DFT results

Crystal	System	Method	Remark	Result
bare β-Mo2N(001)	reaction MoCl5 → MoCl4* + Cl*, simulation cell cross-section 1.44 nm²	r²SCAN+rVV10	r2SCAN+rVV10's magnetism here may be an artefact; the slab has a lower form	Mo–Cl separation at the saddle point for the bond that breaks 3.00 angstrom; lower bound on the saddle-point imaginary frequency 94 cm-1; zero-point energy difference between the transition state and the separated reactants 0.02 eV
bare NiAl(110)	reaction MoOCl4 → MoOCl3* + Cl*, 0.92 nm² cell	r²SCAN+rVV10	-	Mo–Cl separation at the saddle point for the bond that breaks 3.09 angstrom; lower bound on the saddle-point imaginary frequency 53 cm-1
bare NiSi(010) surface, indexed in Pnma with b as the shortest axis	reaction MoO2Cl2 → MoO2Cl* + Cl*, simulation cell cross-section 1.13 nm²	r²SCAN+rVV10	its electronic state is in doubt; the saddle may be that of another motion; the slab has a lower form	Mo–Cl separation at the saddle point for the bond that breaks 2.42 angstrom; lower bound on the saddle-point imaginary frequency 30 cm-1; zero-point energy difference between the transition state and the separated reactants 0.02 eV